1. SmB₅C [P4mm, tetragonal], +0.5% biaxial strain in the (001) plane: PBEsol a 4.149 angstrom, c lattice constant 3.893 angstrom, volumetric mass density 5.364 g/cm3, mean nearest-neighbor separation 1.798 angstrom, distance from carbon to the closest atom in its first coordination shell 1.539 angstrom, maximum first-shell bond length around carbon 1.674 angstrom